First-principles data

Within PET-OMat-S (machine-learned potential), Ag₂Cu₃In₅ [P3m1, No. 156] (remark: without LO-TO splitting) is found to have a highest zone-center phonon of 224 cm-1.
Within HISS+SOC, Pb2Lu2O5 [P4/mmm] (remark: without LO-TO splitting) is found to have a highest zone-center phonon of 750 cm-1.
Within SevenNet-l3i5 (machine-learned potential), Ta3Co4Ge4 [Immm] (remark: without LO-TO splitting) is found to have a highest zone-center phonon of 321 cm-1.
Within DFT (PBEsol), Pd₅SiV [P4/mmm, No. 123] (remark: without LO-TO splitting) is found to have a highest zone-center phonon of 374 cm-1.
Within DFT (PBEsol), BeTe₅Zn₄ [I4̄, No. 82] (remark: without LO-TO splitting) is found to have a highest zone-center phonon of 438 cm-1.
Within DFT (PBEsol), F₈SrY₂ [P4/mmm, No. 123] (remark: without LO-TO splitting) is found to have a highest zone-center phonon of 463 cm-1.
Within SevenNet-l3i5 (machine-learned potential), FO₄RbSe [P1̄, No. 2] (remark: without LO-TO splitting) is found to have a highest zone-center phonon of 914 cm-1.
Within DFT (PBEsol), Mo₅V₃ [Im3̄m, No. 229] (remark: without LO-TO splitting) is found to have a highest zone-center phonon of 298 cm-1.
Within MACE-MPA-0 (machine-learned potential), La₂P [I4/mmm, No. 139] (remark: without LO-TO splitting) is found to have a highest zone-center phonon of 222 cm-1.
MgPb₂S₄Sn [C2/m, No. 12] was studied in DFT (PBEsol) (remark: without LO-TO splitting), where its highest zone-center phonon equals 244 cm-1.
BeCd₅S₂Te₄ [P3m1, No. 156] was studied in PET-OMat-S (machine-learned potential) (remark: without LO-TO splitting), where its highest zone-center phonon equals 556 cm-1.
Ti3Cu [Pm-3m] was studied in vdW-DF-cx (remark: without LO-TO splitting), where its highest zone-center phonon equals 272 cm-1.
Within MACE-MPA-0 (machine-learned potential), Co2PdNi6 [C2/m] (remark: without LO-TO splitting) is found to have a highest zone-center phonon of 247 cm-1.
C₆H₁₁I₃N₂O [P2₁/c, No. 14] (at 2 gigapascals) was studied in DFT (r2SCAN) (remark: without LO-TO splitting), where its highest zone-center phonon equals 3640 cm-1.
AgAl₃CdCuY₃ [P6̄, No. 174] was studied in PET-MAD-S 1.6 (machine-learned potential) (remark: without LO-TO splitting), where its highest zone-center phonon equals 287 cm-1.
Within DFT (PBEsol), EuLi₄P₃ [P4/mmm, No. 123] (remark: without LO-TO splitting) is found to have a highest zone-center phonon of 474 cm-1.
BaGa₂MgP₄Sr [Cm, No. 8] was studied in SevenNet-l3i5 (machine-learned potential) (remark: without LO-TO splitting), where its highest zone-center phonon equals 311 cm-1.
Within MACE-MPA-0 (machine-learned potential), C₃Cr₂NTi₂ [R3̄m, No. 166] (remark: without LO-TO splitting) is found to have a highest zone-center phonon of 649 cm-1.
CuMn₂Pb [F4̄3m, No. 216] was studied in PET-OMat-S (machine-learned potential) (remark: without LO-TO splitting), where its highest zone-center phonon equals 167 cm-1.
Within DFT (PBEsol), BaN₄Pb₂SrZn₂ [Amm2, No. 38] (remark: without LO-TO splitting) is found to have a highest zone-center phonon of 724 cm-1.
Within PET-OMat-S (machine-learned potential), Co₂Mn₄SiSn [P4̄m2, No. 115] (remark: without LO-TO splitting) is found to have a highest zone-center phonon of 327 cm-1.
Within PET-OMat-S (machine-learned potential), FeO₆Sr₂Ta [P4/mmm, No. 123] (remark: without LO-TO splitting) is found to have a highest zone-center phonon of 749 cm-1.
CoCu₂Ni₂ [P3̄m1, No. 164] was studied in MACE-MPA-0 (machine-learned potential) (remark: without LO-TO splitting), where its highest zone-center phonon equals 259 cm-1.
Within DFT (PBEsol), Cu₃NO₃Se [R3c, No. 161] (remark: without LO-TO splitting) is found to have a highest zone-center phonon of 706 cm-1.